First-principles data

PBEsol ΔSCF on r²SCAN+rVV10 geometries run on hydroxyl-covered α-Al₂O₃(11̄02) bearing 4.1 bridging and 4.1 terminal OH per nm², C atom (in C2H6Al; bonded to 3 H and Al, and to Al of the surface) of reacted AlMe3 (split into C2H6Al (on Al and O) and CH3 (on Al)), coverage 0.82 per nm² (remark: not checked against measurements; other products may be lower) finished: C 1s photoelectron binding-energy shift ΔE_b, taking C bonded to 3 H and Al in gaseous (CH3)3Al as zero = -0.71 eV